First-principles data

When hexagonal V₈GaC₄ [P6₃/mmc] is calculated with r²SCAN, the E_f is -0.57 eV per atom. When LiSnF5 [C2/c] is calculated with r²SCAN, the atomic volume is 13.9 Å³/atom. We ran the study of a defect in HSE06 (with r2SCAN+rVV10's lattice and size correction) on interstitial P in Mg2HgTe3 [Cc] and found that its donor level below the CBM (HSE06) is 1.11 eV, its E_A − E_VBM of the defect (HSE06) is 1.11 eV and its HSE06 energy separation between the deepest defect level and the nearest band edge is 0.97 eV. We ran r²SCAN on the (31-2) surface of Cu4CdGe2S7 [Cc] (remark: may be polar) and found that its E_surf is 0.48 J m-2.